{"formula": "Al₄AsSb₃/Ga₃InSb₄ (cation first, ε = +0% in Ga₃InSb₄)", "xc": "VASP (LAK)", "remark": "positive if it keeps its carrier in the second material", "valence-band lineup [eV]": 0.479, "CB offset [eV]": 0.256}
{"formula": "AlP/SiGe (cation first, ε = +2.2% in SiGe)", "xc": "Our DFT code (PBE)", "remark": "positive if it keeps its carrier in the second material", "valence-band lineup [eV]": 1.30, "CB offset [eV]": -0.113}
{"formula": "AlP/Si with a cation-terminated interface at +1% strain", "xc": "VASP (PBE)", "remark": "positive if it keeps its carrier in the second material", "valence-band lineup [eV]": 1.30, "CB offset [eV]": -0.166}
{"formula": "Ga₄PSb₃/GaInAs₂ (cation first, ε = +2.5% in GaInAs₂)", "xc": "Our DFT code (r²SCAN)", "remark": "positive if it keeps its carrier in the second material", "valence-band lineup [eV]": -0.319, "CB offset [eV]": 0.287}